r2SCAN gives Sc4Se5 in I4/m a magnetization M of 0.0 μB per atom. r2SCAN gives HgScHf2N2 in P-3m1 a magnetization M of 0.0 μB per atom. r2SCAN gives ordered PtCd0.5Zn0.5 in P4/mmm a magnetization M of 0.0 μB per atom. r²SCAN+rVV10 gives ScO(NO3) in I4 a magnetization M of 0.0 μB per atom. r2SCAN predicts that ordered CoGe0.3Si0.7 in Pmc2_1 has a magnetization M of 0.0 μB per atom. r2SCAN gives TeO2 in Ia-3 a magnetization M of 0.0 μB per atom. r2SCAN predicts that PbSiC2 in R3m has a magnetization M of 0.0 μB per atom. r²SCAN+rVV10 gives Ca3Ag3Mg4F17 in Pmc2_1 a magnetization M of 0.0 μB per atom. r2SCAN gives ordered Ga0.25Al0.75N in I-42m a magnetization M of 0.0 μB per atom. r2SCAN gives ReSb5O12(SO4)4 in P-1 a magnetization M of 0.0 μB per atom. r²SCAN+U predicts that SrLa2O4 in R-3m has a magnetization M of 0.0 μB per atom. r2SCAN predicts that Ag3NbS4 in Pmn2_1 has a magnetization M of 0.0 μB per atom. r2SCAN gives MoAs2 in C2/m a magnetization M of 0.0 μB per atom. r²SCAN+rVV10 gives LiMgSb in P6_3mc a magnetization M of 0.0 μB per atom. r2SCAN predicts that huebnerite MnWO4 has a magnetization M of 0.0 μB per atom. r2SCAN gives ζ-Cu10Sb3 a magnetization M of 0.0 μB per atom.